Formula; Space group; Case; Functional; Density of states within about 0.2 eV of the Fermi level [states/eV per atom]
monoclinic Ba3In2Pd7(100); #12; 4.7 Å film; r²SCAN; 0.440